DFT results

AbA/BcB/AbA/BaB/AbA-stacked 5-layer MoS2 (site letters run upward through the stack, cations lowercase and anions uppercase) was studied in optB86b-vdW (remark: not checked against measurements), where its V_2 − V_1 (mean electrostatic potential at each layer's atoms, layers numbered from the bottom) equals -48.6 mV, its V_3 − V_2 (mean electrostatic potential at each layer's atoms, layers numbered from the bottom) equals 56.3 mV, its V_4 − V_3 (mean electrostatic potential at each layer's atoms, layers numbered from the bottom) equals -0.3 mV and its V_5 − V_4 (mean electrostatic potential at each layer's atoms, layers numbered from the bottom) equals -7.6 mV.

Within PBEsol on r²SCAN geometries, substitutional Be on the W site in amorphous WN (mean of the per-site values) (remark: not checked against measurements; a learned potential made the glass; some hops differ from the host atom's; only 1 site gave a value; sites were chosen for an easy hop of the host's atom) is found to have a vacancy-mechanism activation energy referenced to W self-diffusion, ΔEm − Eb with Eb positive for attraction of -1.05 eV.

Within ωB97M-V//ωB97X-D3(BJ), the formation of the NbOBr⁺/O⁻ ion pair in electron collisions with free NbO2Br molecules (remark: not checked against measurements) is found to have a thermochemical threshold at 0 K of 12.95 eV.

Tricarbonyl(trimethylenemethane)ruthenium adsorbed on a full inhibitor layer of (dimethylamino)trimethylsilane (bound by SiMe3(NMe2) + H* → SiC3H9* + C2H7N; 2.7 per nm²), less one molecule per cell, on amorphous MoO3, OH coverage 4.1 nm⁻² (native MoOx model) (1.46 nm² surface unit cell) was studied in optB88-vdW//r²SCAN+rVV10 (remark: not checked against measurements; a structure isn't fully relaxed; one patch of a glass that a learned potential made), where its adsorption energy for molecular (undissociated) adsorption, negative if favourable equals -1.13 eV.